First-principles data

r2SCAN+rVV10 with HSE06 band edges gives P-3m1 La2O3(0001) on C2/c CaAl4O7(100) a valence offset (film less substrate) of 0.98 eV and a conduction offset (film less substrate) of 0.37 eV.
r2SCAN+rVV10 with HSE06 band edges predicts that MgB7(010) (Imma)/Na2S5(110) (Pnma) has a valence offset (film less substrate) of 0.74 eV and a conduction offset (film less substrate) of 0.12 eV.
r2SCAN+rVV10 with HSE06 band edges gives SnF3(100) (Fm-3m)/RuSb2(010) (Pnnm) a valence offset (film less substrate) of -1.85 eV and a conduction offset (film less substrate) of 1.60 eV.
r2SCAN+rVV10 with HSE06 band edges predicts that Pmc21 AlGaN2(100) [wurtzite (11-20)] on Pna21 ZnGeN2(010) has a valence offset (film less substrate) of -0.45 eV and a conduction offset (film less substrate) of 0.67 eV.
r2SCAN+rVV10 with HSE06 band edges gives Cmcm MgTi2O5(001) on Ima2 Ca2Al2O5(010) a valence offset (film less substrate) of -0.92 eV and a conduction offset (film less substrate) of -1.76 eV.
r2SCAN+rVV10 with HSE06 band edges gives CdSiAs2(110) (I-42d)/ZnGeAs2(110) (I-42d) (remark: not checked against measurements) a valence offset (film less substrate) of -0.28 eV and a conduction offset (film less substrate) of 0.15 eV.
r2SCAN+rVV10 gives GaAs(110) (F-43m)/AlP(110) (F-43m) a valence offset (film less substrate) of 1.04 eV.
r2SCAN+rVV10 with HSE06 band edges gives F-43m BeTe(110) on P213 FeSi(110) a valence offset (film less substrate) of 0.24 eV and a conduction offset (film less substrate) of 1.17 eV.
r2SCAN+rVV10 with HSE06 band edges predicts that BaMoO4(101) (I4_1/a)/CaGe2O5(10-1) (P-1) has a valence offset (film less substrate) of -1.23 eV and a conduction offset (film less substrate) of -0.38 eV.
r2SCAN+rVV10 with HSE06 band edges predicts that InSe(0001) (R3m)/CsAu(110) (Pm-3m) has a valence offset (film less substrate) of -1.43 eV and a conduction offset (film less substrate) of -1.38 eV.
r2SCAN+rVV10 with HSE06 band edges predicts that P-62m CaP(10-10) on F-43m BP(110) has a valence offset (film less substrate) of 0.11 eV and a conduction offset (film less substrate) of -0.81 eV.
r2SCAN+rVV10 with HSE06 band edges gives F-43m CdTe(110) on I-42m Cu2HgGeS4(110) a valence offset (film less substrate) of 0.14 eV and a conduction offset (film less substrate) of 0.35 eV.